Ni₆MgAs₂P₂ in Amm2, orthorhombic was studied in GGA-PBEsol, where its D(E) averaged from about 0.4 eV below to about 0.4 eV above EF equals 0.550 states/eV per atom and its mixing energy relative to MgNi₆As₄ and MgNi₆P₄ in the P6̄m2 structure equals -8.917 meV/atom. A Ga atom occupying an In lattice site (GaIn) (12-fold site) in In₄Rh₂Sc₃ in P6̄, hexagonal (on 1 of 12 sublattice sites) was studied in GGA-PBEsol, where its D(E) averaged from about 0.4 eV below to about 0.4 eV above EF equals 0.545 states/eV per atom. Within r²SCAN, VGa2O4 in Imma (remark: doubtful: the average over energy may be far from the value at the Fermi level itself, and can even change the other way) is found to have a D(E) averaged from about 0.4 eV below to about 0.4 eV above EF of 0.321 states/eV per atom. A neutral Pd monovacancy (VPd) in Pd₂IrMg₆ in P3̄m1, trigonal (calculated in a cell of 36 atoms) was studied in SCAN, where its D(E) averaged from about 0.4 eV below to about 0.4 eV above EF equals 0.341 states/eV per atom. A W atom occupying a Sc lattice site (WSc) (site 2 of 2) in Sc₄C₂Bi in R3̄m, rhombohedral (doped with 25% tungsten) was studied in TM, where its D(E) averaged from about 0.4 eV below to about 0.4 eV above EF equals 0.599 states/eV per atom. A neutral Cu-on-Pt antisite in RuPt2CuAl2 in P-4m2 (24-atom cell) was studied in LDA, where its D(E) averaged from about 0.4 eV below to about 0.4 eV above EF equals 0.676 states/eV per atom. SnFe₃Ta₂ in P6₃/mmc, hexagonal was studied in mBEEF, where its D(E) averaged from about 0.4 eV below to about 0.4 eV above EF equals 0.834 states/eV per atom, its near-EF spin polarization equals 38.28 % and its maximum site-projected spin moment equals 2.184 μ_B. Al₃FeZr₂ in R3̄m, rhombohedral was studied in GGA-PBEsol, where its D(E) averaged from about 0.4 eV below to about 0.4 eV above EF equals 0.949 states/eV per atom, its near-EF spin polarization equals -8.08 % and its maximum site-projected spin moment equals 1.753 μ_B.